Computed values

NbW2Ge2Si4 (C2/m, monoclinic); PET-OMAD-S (machine-learned potential); bulk modulus K 186 GPa
WSSe (P-3m1, trigonal); GFN1-xTB (tight binding); bulk modulus K 59 GPa
B2NP (P3m1, trigonal); PBEsol; bulk modulus K 218 GPa
Li3AgO3 (P42/mnm); LDA+U; bulk modulus K 78 GPa
TiSiC2 (P3m1); MACE-MPA-0 (machine-learned potential); bulk modulus K 166 GPa
Pb3CGe2 (I-4m2); PET-OMat-S (machine-learned potential); bulk modulus K 47 GPa
Rh3V (Pm-3m, cubic); MACE-MPA-0 (machine-learned potential); bulk modulus K 261 GPa
Al3AsSb2 (Cc); PET-OMat-S (machine-learned potential); bulk modulus K 54 GPa
Sc2AlN3 (C2/m); PET-MAD-S 1.6 (machine-learned potential); bulk modulus K 207 GPa
TaZrSe2Te2 (P2/m, monoclinic); SevenNet-l3i5 (machine-learned potential) (remark: doubtful: it relaxed to a cell whose proportions differ from the given one's by over 8%); bulk modulus K 11 GPa
rock-salt silver monobromide (Fm-3m, cubic); PET-OMat-S (machine-learned potential); bulk modulus K 39 GPa; vs observed: bulk modulus = 40.5 GPa
NbSi4C5 (R3m, rhombohedral); PET-MAD-S 1.6 (machine-learned potential); bulk modulus K 205 GPa
InScYN3 (Imm2, orthorhombic); PET-MAD-S 1.6+D3(BJ) (machine-learned potential); bulk modulus K 185 GPa
technetium (Fm-3m, cubic); PW91; bulk modulus K 294 GPa; vs observed: Tc (hcp, P63/mmc): bulk modulus = 278 GPa (polycrystal, 298 K)
Fe5Ni2 (C2/m); EAM (force field); bulk modulus K 163 GPa
GaInAs2 (P3m1, trigonal); PET-OMat-S (machine-learned potential); bulk modulus K 49 GPa